{"formula": "AlMgPd2", "sg": "Fm-3m, No. 225", "xc": "r2SCAN meta-GGA", "bulk modulus B [GPa]": 137}
{"formula": "AlFeNbOs", "sg": "F-43m, No. 216", "xc": "r2SCAN meta-GGA", "bulk modulus B [GPa]": 249}
{"formula": "Ag2LiO4V", "sg": "I-42m, No. 121", "xc": "r2SCAN meta-GGA", "bulk modulus B [GPa]": 76}
{"formula": "Be12CN6O", "sg": "R-3, No. 148", "xc": "r2SCAN meta-GGA", "bulk modulus B [GPa]": 193}